Computed values

With r²SCAN+rVV10, we obtain for In2NAs (space group Cm) a near-Fermi-level density of states (DOS, window half-width ≈ 0.4 eV) of 0.089 states/eV per atom.
With vdW-DF-C09, we obtain for Zr4Al3C6 (space group P6_3/mmc) (at 10 GPa) a near-Fermi-level density of states (DOS, window half-width ≈ 0.4 eV) of 0.095 states/eV per atom.